DFT results

Q: What does HSE06 give for tungsten on the hafnium site neighboring lanthanum on the hafnium site in baddeleyite-type HfO2 (charge 0, spin 1/2, about C1 symmetry, nucleus: Hf with 7 O at 2.04 to 2.22 Å, 3.38 Å from the atom with the most spin) (remark: hardly checked against measurements for such a metal; the isotropic part lacks core polarization)?
A: The principal ¹⁷⁷Hf hyperfine value (smallest in size) is 23.9 MHz, the principal ¹⁷⁷Hf hyperfine value (middle in size) is 24.6 MHz and the principal ¹⁷⁷Hf hyperfine value (largest in size) is 26.7 MHz.